Computed values

We ran r2SCAN on interstitial C at the coincidence interface of Al3Sc(111) with N-terminated TiN(111) (most stable site, one solute atom per 0.87 nm², matched at 1:4 surface cells, rotated by 0°, TiN strained by -3.4% and -3.4%) (remark: an idealized interface, with no sites tried inside the TiN) and found that its smallest C-Al spacing around the C solute is 2.03 Å, its smallest C-Sc spacing around the C solute is 2.15 Å, its smallest C-N spacing around the C solute is 2.59 Å, its Bader partial charge of the C impurity atom is -3.17 e and its Voronoi volume of the C solute is 9.1 Å3. When interstitial C at the metastable form of the coincidence interface of Al-terminated θ-CuAl2(001) with N-terminated WC-type TaN(0001) (lowest-energy site, one solute atom per 1.08 nm², 3:15 surface unit cell match, twist angle 15°, TaN strain 0.1% and -3.7%) is calculated with r2SCAN (remark: an idealized interface, with no sites tried inside the TaN; the clean interface may be only metastable; a lower structure may exist), the smallest C-Al spacing around the C solute is 1.98 Å, the Bader partial charge of the C impurity atom is -3.43 e and the Voronoi volume of the C solute is 9.1 Å3. When interstitial carbon at the coincidence boundary between Al$_3$Sc(111) and the O-terminated (0001) surface of α-quartz SiO$_2$ (lowest-energy site, one solute atom per 0.87 nm², 3:4 surface unit cell match, twist angle 30°, SiO$_2$ strain 1.7% and 1.7%) is calculated with r2SCAN (remark: an idealized interface, with no sites tried inside the SiO2; the partner has distorted; a lower structure may exist), the smallest C-Al spacing around the C solute is 1.99 Å, the smallest C-Sc spacing around the C solute is 2.25 Å and the Voronoi volume of the C solute is 11.4 Å3.